Calculated properties

Formula & System & Theory & Remark & ¹⁷O quadrupolar coupling constant C_Q [MHz] \\
\hline
amorphous InGaZnO₄ & O atom (bonded to 2 In, 1 Ga and 1 Zn; 2.49 Å from the defect) at interstitial H (charge +1; as a hydroxyl; nearest metals Ga at 2.5 Å, In at 2.6 Å, In at 2.8 Å, Zn at 2.8 Å and Ga at 2.8 Å) & HSE06 on r2SCAN geometries & such values missed their lab check; a learned potential made the glass; the sign means little, as η is near 1 & 3.12 \\